DFT results

- Cu [Fm-3m], pair of substitutional titanium (replacing copper) and interstitial boron atoms, separated by 2.14 Å, 4 host atoms adjacent to both, 5 Cu around B, 108-site supercell: r²SCAN (remark: not checked against measurements; the lone B has another site of nearly the same energy) binding energy (positive if they attract) 0.123 eV